First-principles data

ZnAgCr4S8 (I-4m2, #119), neutral zinc antisite on the chromium site (Zn_{Cr}), 28-atom cell, from the pure elements
functional: GGA-PBEsol
defect formation energy: 1.18 eV

Ge8S3Te5 (Cm, #8), neutral tellurium-site vacancy (V_{Te}) (site 3 of 3), 32-atom cell, from the pure elements
functional: PET-OMAD-S (machine-learned potential)
defect formation energy: 1.94 eV